Simulation summary

Q: What does r²SCAN give for Fe substituting for Ir in IrCoSi (P4/nmm) (1 in 8) (remark: doubtful: the cells may be in different spin or electronic states, so their differences needn't come from the stated change)?
A: The density of states within about 0.4 eV of the Fermi level is 0.601 states/eV per atom and the net spin moment of the cell is 14.67 μB.

Task: estimate the r²SCAN result for Ga substituting for In (site 1 of 2) in Pd12In3Sn (P4/mmm) (1 in 6).
Answer: substitution energy 0.19 eV

Task: estimate the mBJ result for Ir substituting for Sn in kesterite Cu2ZnSnSe4 (I-4) (20% Ir).
Answer: calculated widest gap near the Fermi level 0.487 eV and calculated gap between filled and empty levels 0.000 eV
Measurements on undoped Cu2ZnSnSe4 (kesterite, I-4) find a band gap of 1.05 eV (300 K, direct).

Q: What does N12 give for CaZnP (C2/m)?
A: The energy of formation is -0.68 eV/atom.

Q: What does r2SCAN+rVV10 give for the (111) surface of L12 TiIr3 (Pm-3m) (8.9 Å film)?
A: The surface energy is 3.14 J/m2.

Task: estimate the PET-OMat-S (machine-learned potential) result for AgSnCrSe3 (Cmcm, #63).
Answer: energy of formation -0.36 eV/atom

Task: estimate the HSE12 result for a neutral Si-on-Mo antisite (site 2 of 4) in W2Mo4C5Si (P3m1) (48-atom cell).
Answer: density of states within about 0.4 eV of the Fermi level 0.219 states/eV per atom

Task: estimate the GGA-PBEsol result for a gallium dopant on an aluminum site (6-fold site) in Ca3Mg2Al7 (C2/m, #12) (on 1 of 21 sublattice sites).
Answer: density of states within about 0.4 eV of the Fermi level 0.425 states/eV per atom

Task: estimate the PET-OMat-S+D3(BJ) (machine-learned potential) result for Te2As2S (R-3m).
Answer: energy of formation -0.09 eV/atom

Q: What does HSE give for a neutral cadmium vacancy (site 4 of 5) in ordered Cd0.625Hg0.375Se0.75Te0.25 (P1, #1) (32-atom host supercell, chemical potentials taken from the elemental phases) (remark: doubtful: it includes the strain energy of another functional's geometry)?
A: The defect formation energy is 3.87 eV.

Task: estimate the HSE result for SnSeO5 (C2/c, #15).
Answer: volume 14.5 Å³/atom

Q: What does HSE give for the (101) surface of Ta5Fe (P4/mmm, #123) (film thickness 6.0 Å)?
A: The net moment is 0.31 μB/atom.